trigonal YScGaN<sub>3</sub> in P3m1, #156, ε<sub>biax</sub> = -1% in the (0001) plane; revPBE; calculated energy gap: 0.9 eV